First-principles data

lanthanum dicarbide (LaC2), (001)-oriented film, approx. thickness 13 Å, I instead of the outermost C / r²SCAN / density of states within about 0.2 eV of the Fermi level 0.261 states/eV per atom
monoclinic Ge4 N8 Si1 Sn1 (C2/m, no. 12) / PET-OMAD-S (machine-learned potential) / shear modulus (Hill average) 165.5 GPa / Young's modulus (Hill average) 398.2 GPa / highest zone-centre vibration of the computed cell 821.4 cm⁻¹ / energy of mixing from SnGe2N4 and SiGe2N4 in the Imma structure 32.40 meV/atom
BaSrSi4 (I-4m2) / GGA-PBEsol / volume 23 Å³/atom
Co2AgPd (P2/m) / EAM (force field) / energy of mixing from CoAg and CoPd in the R-3m structure 22.29 meV/atom